formula & case & functional & remark & transition-state destabilisation relative to the clean surface, both energies referenced to the gas (positive = less stable) [eV] \\
\hline
reaction MoF$_6$* + H* → MoF$_5$* + HF* on Mo(321) precovered with 10.8 H per nm² & A = 1.11 nm² & r²SCAN+rVV10//rev-vdW-DF2 & the same calculation in rev-vdW-DF2 missed its lab check on clean surfaces' barriers; the barrier may be too low, as DFT didn't follow the whole path; only an estimate, as no saddle converged; the clean surface's value is doubtful & 2.18 \\
reaction Ru(PhEt)(chd)* + O* → Ru(cyclo[CH2CHCHCHCHCH])(PhEt)* + OH* on Ru(0001) precovered with 5.0 O per nm² & 1.59 nm² cell, PhEt: ethylbenzene, chd: 1,3-cyclohexadiene & r²SCAN+rVV10//rev-vdW-DF2 & the same calculation in rev-vdW-DF2 missed its lab check on clean surfaces' barriers; the clean surface's cell may differ in width & 0.81 \\
the reaction Cu(acac)2* → Cu(acac)* + acac* on Al-terminated θ-CuAl2(001) precovered with 1.6 acac per nm² & 1.83 nm² cell, acac: acetylacetonate & r²SCAN+rVV10//rev-vdW-DF2 & the same calculation in rev-vdW-DF2 missed its lab check on clean surfaces' barriers; the barrier may be far too high, as the path may not begin at the reactant's lowest pose; the saddle has no imaginary mode on a rigid slab; the surface itself rearranges; the clean surface's value is doubtful; it binds differently on the clean surface & 0.58 \\
Al(CH$_3$)$_3$* → Al(CH$_3$)$_2$* + CH$_3$* on Rh(111) with 7.0 CH$_3$/nm² preadsorbed & A = 1.01 nm² & r²SCAN+rVV10//rev-vdW-DF2 & the same calculation in rev-vdW-DF2 missed its lab check on clean surfaces' barriers; the saddle has no imaginary mode on a rigid slab; the saddle is mainly another motion than the bond's breaking; the slab's lower magnetic state isn't used; it binds differently on the clean surface & 2.57 \\
surface reaction MoOBr(a) → MoBr(a) + O(a) on the Si termination of tetragonal MoSi$_2$(112) in the presence of 12.1 preadsorbed O atoms per nm² & A = 1.24 nm² & optB88-vdW//rev-vdW-DF2 & the same calculation in rev-vdW-DF2 missed its lab check on clean surfaces' barriers; the layer has a lower arrangement that the search missed; the barrier may be too high, as the path starts above the reactants' lowest state; the surface itself rearranges; the layer rearranges into a higher form than its reference, and a lower one may exist; may include a further rebuilding of the surface & 3.43 \\
reaction Ni(acac)2* → Ni(CH3C(O)CC(CH3)O)(acac)* + H* on Al/Ni-terminated NiAl(110) precovered with 12.2 Al per nm² & 1.64 nm² cell, acac: acetylacetonate & rev-vdW-DF2 & this method missed its lab check on clean surfaces' barriers; it binds differently on the clean surface & -1.98 \\
decomposition of surface-bound SiH(CH$_3$)$_3$ to surface-bound Si(CH$_3$)$_3$ and H on Ir(111) with 11.6 coadsorbed F atoms per nm² & A = 1.03 nm² & optB88-vdW//rev-vdW-DF2 & the same calculation in rev-vdW-DF2 missed its lab check on clean surfaces' barriers; the clean surface's value is doubtful; it binds differently on the clean surface & -1.64 \\
reaction C6H6* → cyclo[CCHCHCHCHCH]* + H* on Si-terminated C54-TiSi2(111) precovered with 18.4 Si per nm² & A = 1.36 nm² & rev-vdW-DF2 & this method missed its lab check on clean surfaces' barriers; the surface itself rearranges; the layer rearranges into a lower form than its reference; the layer is metastable; only an estimate, as no saddle converged; it binds differently on the clean surface & -0.67 \\
SiH$_2$I$_2$* dissociation to SiHI$_2$* and H* on the Ni/Si-terminated NiSi(111) surface with 2.6 preadsorbed Si atoms per nm² & A = 1.16 nm² & RPBE//rev-vdW-DF2 & the clean surface's value is doubtful; DFT didn't follow the whole path; it binds differently on the clean surface & 1.18 \\